DFT results

formula; space group; case; functional; remark; result
monoclinic Ti3CN2(100); #12; thickness t = 9.0 Å; LDA; doubtful: it includes the strain energy of another functional's geometry; surface energy σ 3.81 J m-2
tetragonal SnSiO4; #113; -; LDA; -; "lattice parameter a 4.436 Å; length of lattice vector c 5.913 Å; density 6.016 g cm⁻³; average nearest-neighbour interatomic distance 1.825 Å; min. internuclear distance 1.787 Å"
tolbachite (CuCl2); C2/m; sheet, 2 layers; PBE+D3(BJ); -; largest atomic spin magnetic moment 0.517 Bohr magnetons
orthorhombic Ge2SnSiO8; #71; -; SevenNet-l3i5+D3(BJ) (machine-learned potential); -; average volume per atom 9.8 Å^3/atom
TlInAl2Br8; P-1; -; rev-vdW-DF2; -; average volume per atom 29.7 Å^3/atom
hexagonal Si2CGe; #186; neutral point defect V_{Si} (3-fold site), supercell size: 32 atoms; PBE; -; DOS near E_F (about ±0.4 eV) 0.189 states/eV per atom
rhombohedral InGaS2; #160; two-dimensional structure, 1 monolayer; PBEsol; -; calculated band gap 1.87 eV
orthorhombic Ru3Ni(110); #47; thickness t = 4.3 Å; PBEsol; -; workfunction 5.20 eV
orthorhombic MgZnO2; #51; biaxially strained by +2% in the (100) plane, i.e. {0001} in hexagonal notation; PBE+D3(BJ); -; "lattice parameter a 4.242 Å; b-axis lattice constant 3.559 Å; length of lattice vector c 6.126 Å"
rhombohedral BiSbSTe2; #160; -; PBEsol+D3; -; calculated band gap 0.15 eV
orthorhombic HfZrN; #31; point defect C_{N}, dopant: C, 12.5%; PBE; -; "lattice parameter a 3.296 Å; b-axis lattice constant 5.404 Å; length of lattice vector c 5.389 Å; ⟨d_NN⟩ (dopant site, 6-fold coordination) 2.281 Å; change in average atomic volume 0.687 %"
monoclinic NiCu5(010); #12; thickness t = 3.8 Å; PBEsol; -; workfunction 4.71 eV
hexagonal YSeH; #187; -; PW91; -; calculated band gap 1.57 eV
B20 NiSi; #198; point defect In_{Si}, dopant: In, 25%; PBE; -; DOS near E_F (about ±0.4 eV) 0.390 states/eV per atom
NaLiFe2As2; P4mm; -; PBEsol; -; "lattice parameter a 3.803 Å; length of lattice vector c 6.686 Å"
L12 TaIr3(111); #221; thickness t = 9.1 Å; optB88-vdW; -; workfunction 4.94 eV
Hf2PtCu; -; (110) thin film, around 9 angstroms thick, outermost copper swapped out for gold; r2SCAN; -; workfunction 4.15 eV
Sn3H; -; two-dimensional structure; PW91; -; DOS near E_F (about ±0.2 eV) 0.029 states/eV per atom
rhombohedral InGa4Sb5(11-20); #160; thickness t = 4.4 Å; RPBE; -; EA 3.44 eV
trigonal Ga2Al4PAs5; #156; -; GFN1-xTB (tight binding); -; "arithmetic mean of the Voigt and Reuss shear moduli 30.15 GPa; Hill-averaged Young's modulus 78.24 GPa; elastic tensor component C11 111.1 GPa; elastic tensor component C12 44.41 GPa; elastic tensor component C13 37.69 GPa; elastic tensor component C33 117.9 GPa"
CaC2; I4/mmm; neutral Ca vacancy, 48-atom cell; LDA; -; "calculated largest spacing between adjacent energy levels near the Fermi level 1.174 eV; calculated ε(lowest unoccupied) − ε(highest occupied) 0.032 eV"
monoclinic InGa3Se4; #8; two-dimensional structure, 2-layer stack; LDA; doubtful; EA 4.26 eV
rhombohedral Sb; R-3m; (0001) surface, 7.4 Å film; r2SCAN; -; DOS near E_F (about ±0.2 eV) 0.100 states/eV per atom
SiSn; Pmma; (001) surface, 18.3 Å film, hydrogen-capped; PBE; -; surface formation energy with respect to the bulk and H2 molecules 0.843 J m-2
orthorhombic Ta2O5; #65; neutral point defect V_{O} (site 1 of 3), biaxial ε_∥ = -1% on (001), 28 atoms/cell; r2SCAN; doubtful: the moment doesn't fit the electron count, so bands are partly filled on this k-mesh; "net μ_spin per cell 1.213 Bohr magnetons; largest atomic spin magnetic moment 0.263 Bohr magnetons"
cubic KF; #225; neutral point defect V_{F}, supercell size: 32 atoms; PBE; -; "net μ_spin per cell 1 Bohr magnetons; largest atomic spin magnetic moment 0.021 Bohr magnetons"
orthorhombic Ge2SSe; #26; two-dimensional structure, 1 monolayer; LDA; doubtful: it includes the strain energy of another functional's geometry; formation enthalpy -0.17 eV per atom
tetragonal PtCoGeSi; #99; -; vdW-DF-C09; doubtful: it includes the strain energy of another functional's geometry; formation enthalpy -0.29 eV per atom
L12 LaPd3(111); -; thickness t = 7.2 Å; PBE; doubtful: it includes the strain energy of another functional's geometry; surface energy σ 1.05 J m-2
hexagonal Mg4AsBr5; #189; -; PET-OMAD-S+D3(BJ) (machine-learned potential); -; average volume per atom 27.4 Å^3/atom
LaYO3; P3m1; -; PW91; -; calculated minimum direct energy gap 4.432 eV
rhombohedral GaAlN2; #160; point defect P_{N} (next to 1 Al and 3 Ga), site fraction 1/14; PBE0@PBE; -; "calculated largest spacing between adjacent energy levels near the Fermi level 3.894 eV; calculated ε(lowest unoccupied) − ε(highest occupied) 3.894 eV"